{"formula": "Mo3Si", "sg": "Pm-3n, no. 223", "case": "dissolved Os, rich limits set by the pure elements or spontaneous vacancies, ignoring other compounds", "xc": "RPBE on r2SCAN geometries", "remark": "the same calculation in r2SCAN missed its lab check; this route is in doubt", "Q (V_Mo mechanism, equilibrium, Mo-rich, from the most stable site) [eV]": 4.75, "equilibrium activation energy for diffusion by the Mo vacancy mechanism, relative to its most stable site (Si-rich limit) [eV]": 3.95}
{"formula": "MoC", "sg": "P-6m2", "case": "dissolved Ti, rich limits set by the pure elements or spontaneous vacancies, ignoring other compounds", "xc": "DFT-r2SCAN", "remark": "this method missed its lab check", "Q (V_Mo mechanism, equilibrium, Mo-rich, from the most stable site) [eV]": 8.68, "equilibrium activation energy for diffusion by the Mo vacancy mechanism, relative to its most stable site (C-rich limit) [eV]": 8.25}